Computed values

r2SCAN+rVV10 run on initially bare Si0.5Ge0.5(100), with buckled dimers (p(2×2)), after adsorbing 6.5 Cl per nm², 1.23 nm² cell (remark: from a provisional projection; one random arrangement of the alloy) finished: mean ICOHP of the intact back bonds to Ge, Si before the modification (surface Ge bonded to 1 Cl of the added atoms) = -4.74 eV, mean ICOHP of the intact back bonds to Ge, Si after the modification (surface Ge bonded to 1 Cl of the added atoms) = -5.08 eV